r²SCAN predicts that Ir replacing Re at the I_2 fault, (0001) plane, in Re (space group P6_3/mmc) (remark: not checked against measurements) has a segregation energy at the site closest to the fault plane (negative = bound) of 0.301 eV and a segregation energy at the lowest-energy site near the fault (negative = bound) of -0.003 eV. binary-encounter-Bethe (BEB) theory on G0W0 levels//ωB97X-D3(BJ) gives gaseous N(OH) (name: hydroxonitrogen) (remark: this method missed its lab check) a maximum total electron ionization cross section σ_max of 3.69 Å². GGA-PBEsol gives N diffusion along the coincidence interface of Rh(111) with O-terminated α-quartz SiO2(0001) (matched at 13:4 surface cells, rotated by 13.9°, SiO2 strained by -1.5% and -1.5%) (remark: the same calculation in r2SCAN missed its lab check; an idealized interface; some host atoms leave their sites in the lowest form) a ΔE for moving the solute from its most stable bulk Rh site to the segregation site (negative = downhill) of -0.83 eV. r²SCAN predicts that an unsupported Ø 0.63 nm nanowire with [100] axial orientation, made of Cu3Al (space group Pmmn) (stoichiometry Al3Cu8, 11 atoms per cell along the wire, b longer than a) has an average relaxation-induced bond strain with respect to the ideal as-cut geometry of -2.5 % and a maximum transverse internuclear separation d_max in the wire of 5.1 Å. r²SCAN gives an O atom (bonded to 3 In and 1 Zn; 2.92 Å from the defect) at an O vacancy holding one H (charge -1; as H on metal; the missing O was bonded to 1 In and 2 Ga; nearest metals Ga at 1.9 Å, Ga at 2.0 Å, In at 2.3 Å, In at 3.0 Å and Zn at 3.5 Å) in amorphous In-Ga-Zn oxide (In:Ga:Zn = 2:1:1) (remark: not checked against measurements; a learned potential made the glass; it may ionize in a larger cell; metals trap two of the electrons, and in HSE06 such forms are almost never as stable as charge +1; without the cell's charged background, about 0.2 eV higher per unit of positive charge; with the core hole its sign may differ) an O 1s binding energy shift in the initial-state approximation, relative to the O mean in the pristine film of -0.34 eV and a defect-induced initial-state shift in the O 1s binding energy of the same atom of -0.01 eV. HSE06 ΔSCF on r2SCAN+rVV10 geometries predicts that an F atom (bonded to Ta; F-Ta 1.90 Å; one of 4 alike) of intact adsorbed TaF5 on Si(100)-(2×1) with one OH and one H coadsorbed on each dimer in a non-alternating arrangement along the row (surface coverage 0.85 nm⁻²) (remark: not checked against measurements; the surface is metastable, as it has a lower form) has a F 1s binding energy shift with respect to the mean F bonded to Ta in the free TaF5 molecule (5 atoms) of -3.26 eV. r²SCAN gives a vacancy–C defect pair (VO–CSi) in alpha-quartz SiO2 (space group P3_221) (μ_tot(q = +1) = 1 μB, μ_tot(q = 0) = 0 μB, q = +1 in a metastable atomic configuration) (remark: one charge is never the lowest (negative U); this method missed its lab check) an E(+/0) - E_VBM of 2.41 eV and an E_CBM - E(+/0) of 4.20 eV. PW6B95-D3(BJ)//ωB97X-D3(BJ) gives the gas-phase silylation Co(acac)2 + Si2H6 → Co(SiH3)(acac) + SiH3OC(CH3)(CHC(CH3)(O)) (acac: acetylacetonate) (remark: not checked against measurements) a heat of reaction ΔH at 298 K of 131.5 kJ/mol.